DFT results

r2SCAN+rVV10 predicts that orthorhombic Te2S (#43) has a formation energy per atom of 0.11 eV atom⁻¹.
r2SCAN gives NaMnAs (P4/nmm) a formation energy per atom of -0.68 eV atom⁻¹.
r2SCAN gives tetragonal SrAuGe (#109) a formation energy per atom of -0.75 eV atom⁻¹.
r2SCAN+U predicts that monoclinic Co2Mn2VO6(PO4) (#5) has a formation energy per atom of -2.05 eV atom⁻¹.
r2SCAN+rVV10 predicts that tetragonal Na2CdOF2 (#139) has a formation energy per atom of -2.37 eV atom⁻¹.
r2SCAN gives SrTaCu2As3 (R3m) a formation energy per atom of -0.44 eV atom⁻¹.
r2SCAN predicts that monoclinic Mo4C (#14) has a formation energy per atom of 0.06 eV atom⁻¹.
r2SCAN+U+rVV10 gives triclinic FeNb2O7 (#2) a formation energy per atom of -2.42 eV atom⁻¹.
r2SCAN gives Y4AgGa3 (Amm2) a formation energy per atom of -0.61 eV atom⁻¹.
r2SCAN+rVV10 gives cubic La2FeTe4 (#227) a formation energy per atom of -1.17 eV atom⁻¹.
r2SCAN+rVV10 predicts that hexagonal NdPd2Sn (#193) (no spin) has a formation energy per atom of -0.83 eV atom⁻¹.
r2SCAN+rVV10 gives tetragonal Ir3Pt2P2 (#129) a formation energy per atom of -0.40 eV atom⁻¹.